Calculations on a hafnium substitutional on silicon paired with a carbon substitutional on silicon in β-Si3N4 (charge state 0, C1 symmetry, close to Cs) with HSE06 at r2SCAN's lattice yield a length of the shortest C–N bond at the defect center of 1.347 Å.

Calculations on a C atom (in C4H12NSi; bonded to N and 3 C) of reacted SiH2(NHtBu)2 (split into C4H12NSi (on Hf and O) and C4H10N (on Hf)) on clean m-HfO2(-111) (surface coverage 0.76 nm⁻²) with r2SCAN+rVV10 (remark: other products may be lower) yield a bond distance R(C–N) of 1.51 Å, a smallest bond length d(C–C) of 1.52 Å, a max. C-C bond distance of 1.53 Å and a z coordinate relative to the highest non-hydrogen atom of the slab without adsorbate of 2.5 Å.

With PBEsol at r2SCAN's lattice, we obtain for a nitrogen substitutional on oxygen paired with a carbon substitutional on oxygen in alpha-quartz SiO2 (No. 154) (q = +1, point group C1) a length of the defect's C-N bond of 1.332 Å.

With r²SCAN, we obtain for a nitrogen substitutional on oxygen paired with a carbon substitutional on oxygen in alpha-Al2O3 (No. 167) (q = +3, point group C1) a length of the defect's C-N bond of 1.285 Å and a net spin magnetic moment of 0 μB.